Calculated properties

According to HSE06 hybrid DFT, K(NH3)2Br [C2/c] has a computed layer band gap of 5.37 eV.

At the r2SCAN with HSE06 band edges level, a fluorine atom occupying a sulfur lattice site in Cu2HfTe2S [C2/m] shows a transition level above valence band (+1/0) of 0.38 eV and a transition level below conduction band (+1/0) of 0.03 eV.

According to r2SCAN+U, the (011) facet of BaDy2NiO5 [Immm] (a half layer of Ba termination above O) has a tensile surface stress averaged over directions of 1.6 N/m.

According to HSE06 hybrid DFT, As on Si's site next to C on O's site in α-quartz SiO2 [P3221] (remark: As_Si–C_O(+4) may not be converged; As_Si–C_O can rearrange into a lower defect; the host may rearrange around As_Si–C_O(+4); shallow levels aren't counted) has a highest stable charge of 4 e.

According to r2SCAN meta-GGA, the (101) facet of Sc3MgRh2 [P4/mmm] (a half layer of ScMg termination above Sc) has a mean surface energy of 1.67 J/m² and a mean tensile surface stress averaged over directions of 0.8 N/m.

According to r2SCAN meta-GGA, the (0001) surface of FeNb3S6 [P6322] (ending in 3 S over 3 Nb) has a work function of 6.15 eV.

At the r2SCAN meta-GGA level, the (010) facet of Al3BN4 [Cm] (Al3BN4 termination above Al3BN4) shows a filled surface states above valence top of 0.14 eV, an empty surface states below conduction bottom of 1.05 eV and a tensile surface stress averaged over directions of -0.6 N/m.

According to r2SCAN+rVV10 with HSE06 band edges, Zr on In's site in In2Se3 [Imm2] (in the growth that favours it most) has a formation energy with Fermi level at valence band top (charge +1) of 0.98 eV, a formation energy with Fermi level at valence band top (charge 0) of 2.10 eV and a formation energy with Fermi level at valence band top (charge -1) of 3.64 eV.

At the r2SCAN meta-GGA level, the (105) facet of La5Ag4Zn [P4/mmm] (La5Ag4Zn termination above La5Ag4Zn) shows a surface energy of 0.86 J/m2.

According to r2SCAN+rVV10, ordered Ta0.75Nb0.25S2 [R-3m] has an energy of formation of -1.18 eV/atom.

At the PBE0 level, a sulfur atom occupying an oxygen lattice site in bixbyite In2O3 (remark: the host may rearrange around S_O(+4); S_O(+4) may not be converged) shows a transition level above valence band (+4/+2) of 1.19 eV.

According to r2SCAN meta-GGA, a random substitutional alloy of HfN1−xCx (x = 0.267) [Fm-3m] has a volume of 11.8 Å³/atom.

At the HSE06 hybrid DFT level, the complex formed by a silicon atom occupying a germanium lattice site and the oxygen vacancy in rutile GeO2 [P42/mnm] (remark: shallow levels aren't counted) shows a highest stable charge of 2 e and a lowest stable charge of 0 e.

According to r2SCAN meta-GGA, the (331) surface of half-Heusler HfIrSb [F-43m] (ending in Hf over Ir, from the bulk band edges) has an ionization energy of 3.80 eV.

At the r2SCAN meta-GGA level, the (001) surface of FeGa2Se4 [P-42m] (ending in half a plane of Fe over 2 Se) shows a filled surface states above valence top of 0.20 eV and a tensile surface stress averaged over directions of -0.3 N/m.

At the r2SCAN+rVV10 level, the (100) facet of VOF3 [P21/c] (F termination above O) shows an outer atoms move out from slab middle (F) of -0.01 Å.

According to r2SCAN meta-GGA, the (001) surface of ErTiSi [P4/nmm] (ending in Er over Si) has a surface energy of 0.91 J/m2.

At the r2SCAN+rVV10 with HSE06 band edges level, an oxygen atom occupying a phosphorus lattice site in CuPt-ordered InAs0.5P0.5 [R3m] (at the defect's most favorable μ limit) shows a formation energy with Fermi level in mid gap of 1.56 eV.

According to r2SCAN meta-GGA, the (001) facet of Ba2CaF6 [Immm] (Ba termination above 2 F) has a tensile surface stress averaged over directions of 0.6 N/m.

At the r2SCAN+rVV10 with HSE06 band edges level, O on P's site in BaMg2P2 [P-3m1] shows a transition level above valence band (+1/0) of 1.76 eV and a transition level below conduction band (+1/0) of 0.03 eV.

According to r2SCAN meta-GGA, the neutral selenium vacancy in rhombohedral Ni3Se2 (in the selenium-rich limit) (remark: ends as Ni on Se's site beside a vacancy of Ni) has a defect formation energy of 3.57 eV.

At the r2SCAN meta-GGA level, the (101) facet of ThGeSe [I4/mmm] (Se termination above Th) shows a work function of 3.75 eV.

According to r2SCAN meta-GGA, the (110) facet of Ba2BiInO6 [Fm-3m] (a half layer of O termination above Ba2BiInO2) has an outer atoms move out from slab middle (O) of -0.36 Å.

At the HSE06 hybrid DFT level, Ru on Mg's site in LiMg2RuH7 [P63/mmc] (remark: further charges may be stable) shows a transition level above valence band (0/-1) of 3.23 eV, a transition level below conduction band (0/-1) of 1.31 eV, a transition level above valence band (-1/-2) of 3.55 eV, a transition level below conduction band (-1/-2) of 0.99 eV, a transition level above valence band (-2/-3) of 4.03 eV and a transition level below conduction band (-2/-3) of 0.52 eV.